With r2SCAN, we obtain for the 13 O atoms (those within 4 Å of the defect) at an O vacancy (charge 0; the missing O was bonded to 1 Ga and 3 Zn; nearest metals Ga at 1.6 Å, Zn at 1.7 Å, Zn at 2.6 Å, Zn at 2.8 Å and Ga at 3.2 Å) in amorphous Ga-Zn mixed oxide with a molar Ga-to-Zn ratio of 1:5 (remark: not checked against measurements; a learned potential made the glass) an average defect-induced change in the initial-state O 1s binding energy of the same atoms of 0.04 eV.
With r2SCAN, we obtain for the 102 O atoms in amorphous In-Zn mixed oxide with a molar In-to-Zn ratio of 5:1 (pristine structure from quench run 6) (remark: not checked against measurements; a learned potential made the glass) a mean initial-state ΔE_B(O 1s) for the 4 sites with 2 In + 1 Zn coordination (zero at the mean of all O sites) of -0.31 eV, a mean initial-state ΔE_B(O 1s) for the 6 sites with 2 In + 2 Zn coordination (zero at the mean of all O sites) of -0.05 eV, a mean initial-state O 1s BE shift of the 23 atoms with 3 In nearest neighbors (vs. the overall O mean) of -0.28 eV, a mean initial-state ΔE_B(O 1s) for the 23 sites with 3 In + 1 Zn coordination (zero at the mean of all O sites) of 0.20 eV, a mean initial-state O 1s BE shift of the 42 atoms with 4 In nearest neighbors (vs. the overall O mean) of 0.07 eV and a mean initial-state ΔE_B(O 1s) for the 3 sites with 1 In + 3 Zn coordination (zero at the mean of all O sites) of 0.15 eV.
Calculations on the 13 non-hydroxyl O atoms (those within 4 Å of the defect) at interstitial H (charge +1; as a hydroxyl; nearest metals Ga at 2.5 Å, Ga at 2.6 Å, In at 2.8 Å, Ga at 2.8 Å and Ga at 2.8 Å) in amorphous In-Ga oxide (In:Ga = 1:5) with r2SCAN (remark: not checked against measurements; a learned potential made the glass; includes a lasting rearrangement of the glass; without the cell's charged background, about 0.2 eV higher per unit of positive charge) yield an average defect-induced change in the initial-state O 1s binding energy of the same atoms of -0.05 eV.
Calculations on the 13 O atoms (those within 4 Å of the defect) at an O vacancy (charge 0; the missing O was bonded to 1 In, 1 Ga and 2 Zn; nearest metals Ga at 1.4 Å, Zn at 1.6 Å, Zn at 1.7 Å, In at 2.7 Å and Zn at 3.3 Å) in a-InGaZnO (In:Ga:Zn = 5:1:6) with r2SCAN (remark: not checked against measurements; a learned potential made the glass) yield an average defect-induced change in the initial-state O 1s binding energy of the same atoms of 0.01 eV.
Calculations on the 12 non-hydroxyl O atoms (those within 4 Å of the defect) at interstitial H (charge -1; as a hydroxyl; nearest metals Zn at 2.6 Å, Ga at 2.7 Å, In at 2.7 Å, In at 2.7 Å and Zn at 3.1 Å) in a-InGaZnO (In:Ga:Zn = 2:1:1) with r2SCAN (remark: not checked against measurements; a learned potential made the glass; it may ionize in a larger cell; metals trap two of the electrons, and in HSE06 such forms are almost never as stable as charge +1; without the cell's charged background, about 0.2 eV higher per unit of positive charge) yield an average defect-induced change in the initial-state O 1s binding energy of the same atoms of 0.01 eV.
With r2SCAN, we obtain for the 13 O atoms (those within 4 Å of the defect) at an O vacancy (charge +2; the missing O was bonded to 2 In and 2 Zn; nearest metals Zn at 2.2 Å, Zn at 2.7 Å, In at 2.8 Å, In at 3.0 Å and Zn at 3.1 Å) in amorphous In-Zn mixed oxide with a molar In-to-Zn ratio of 1:2 (remark: not checked against measurements; a learned potential made the glass; without the cell's charged background, about 0.2 eV higher per unit of positive charge) an average defect-induced change in the initial-state O 1s binding energy of the same atoms of 0.15 eV.
With r2SCAN, we obtain for the 16 O atoms (those within 4 Å of the defect) at an O vacancy holding one H (charge -1; as H on metal; the missing O was bonded to 1 Ga and 3 Zn; nearest metals Ga at 1.7 Å, Zn at 1.9 Å, Zn at 2.1 Å, Zn at 2.3 Å and Ga at 3.5 Å) in amorphous Ga-Zn oxide (Ga:Zn = 1:2) (remark: not checked against measurements; a learned potential made the glass; metals trap two of the electrons, and in HSE06 such forms are almost never as stable as charge +1; without the cell's charged background, about 0.2 eV higher per unit of positive charge) an average defect-induced change in the initial-state O 1s binding energy of the same atoms of -0.20 eV.
Calculations on the 11 O atoms (those within 4 Å of the defect) at an O vacancy (charge +2; the missing O was bonded to 2 Ga and 1 Zn; nearest metals Ga at 2.0 Å, Zn at 2.5 Å, Zn at 3.1 Å, Ga at 3.2 Å and Zn at 3.4 Å) in a-InGaZnO (In:Ga:Zn = 1:3:6) with r2SCAN (remark: not checked against measurements; a learned potential made the glass; includes a lasting rearrangement of the glass; without the cell's charged background, about 0.2 eV higher per unit of positive charge) yield an average defect-induced change in the initial-state O 1s binding energy of the same atoms of 0.38 eV.
Calculations on the 17 O atoms (those within 4 Å of the defect) at an O vacancy holding two H (charge 0; as two H on metals; the missing O was bonded to 3 Ga; nearest metals Ga at 1.7 Å, Ga at 2.1 Å, Ga at 2.9 Å, Ga at 3.2 Å and Ga at 3.5 Å) in Ga2O3 with an amorphous structure with r2SCAN (remark: not checked against measurements; a learned potential made the glass) yield an average defect-induced change in the initial-state O 1s binding energy of the same atoms of 0.00 eV.
With r2SCAN, we obtain for the 78 O atoms in amorphous In-Zn mixed oxide with a molar In-to-Zn ratio of 1:5 (pristine structure from quench run 3) (remark: not checked against measurements; a learned potential made the glass) a mean initial-state ΔE_B(O 1s) for the 10 sites with 2 In + 2 Zn coordination (zero at the mean of all O sites) of -0.09 eV, a mean initial-state ΔE_B(O 1s) for the 3 sites with 3 In + 1 Zn coordination (zero at the mean of all O sites) of 0.08 eV, a mean initial-state ΔE_B(O 1s) for the 28 sites with 1 In + 3 Zn coordination (zero at the mean of all O sites) of 0.10 eV, a mean initial-state ΔE_B(O 1s) for the 3 sites with 1 In + 4 Zn coordination (zero at the mean of all O sites) of -0.10 eV and a mean initial-state O 1s BE shift of the 30 atoms with 4 Zn nearest neighbors (vs. the overall O mean) of -0.01 eV.